Formula & Symmetry & Functional & Cohesive energy correction ΔE_coh from diffusion quantum Monte Carlo [eV atom⁻¹] \\
\hline
AlPS4 (aluminium thiophosphate) & P-42c & diffusion Monte Carlo on cohesion (with LDA's fixed nodes, against r²SCAN+rVV10) & -0.15 \\
ZrI2 (zirconium(II) iodide) & R3m & diffusion Monte Carlo on cohesion (with LDA's fixed nodes, against r²SCAN+rVV10) & -0.05 \\
LaHSe & P-6m2 & diffusion Monte Carlo on cohesion (with LDA's fixed nodes, against r²SCAN) & 0.23 \\
LiScSi & F-43m & diffusion Monte Carlo on cohesion (with LDA's fixed nodes, against r²SCAN+rVV10) & -0.29 \\
magnesite (MgCO3) & R-3c & diffusion Monte Carlo on cohesion (with LDA's fixed nodes, against r²SCAN+rVV10) & -0.19 \\
RbPCl6 & R-3m & diffusion Monte Carlo on cohesion (with LDA's fixed nodes, against r²SCAN+rVV10) & -0.11 \\
Sb2O5 (diantimony pentoxide) & C2/c & diffusion Monte Carlo on cohesion (with LDA's fixed nodes, against r²SCAN+rVV10) & -0.03 \\
P4S3 (tetraphosphorus trisulfide) & R3m & diffusion Monte Carlo on cohesion (with LDA's fixed nodes, against r²SCAN+rVV10) & -0.22 \\